Simulation summary

| Formula | System | Theory | Remark | Calculated mean energy of the majority-spin Ce f level in the gap (above the valence band edge) [eV] | Calculated bottom of the majority-spin Ce f level in the gap (above the valence band edge) [eV] | Calculated top of the majority-spin Ce f level in the gap (above the valence band edge) [eV] | Filling of the majority-spin Ce f level in the gap [%] | Share on Ce of the majority-spin Ce f level in the gap [%] |
|---|---|---|---|---|---|---|---|---|
| cubic SrTiO3 (Pm-3m) with Ce on 6.25% of the Sr sites (1.0×10²¹ cm⁻³) | periodic array of neutral dopants, at the undoped r2SCAN lattice, no spin-orbit coupling | LAK on r2SCAN geometries | not checked against measurements; forms that distort the whole host were lower | 1.81 | 1.80 | 1.81 | 100 | 96 |